First-principles data

When ordered PbHf0.5Zr0.5O3 in Fm-3m, no. 225 is calculated with r2SCAN, the cell length a is 8.292 Å, the calculated density is 9.090 g/cc and the mean nearest-neighbour (NN) spacing is 2.240 Å.
When La2MnFeO6 in P4/mmm, no. 123 (pressurized to 5 GPa) is calculated with HSE06, the computed electronic band gap is 0.0 eV.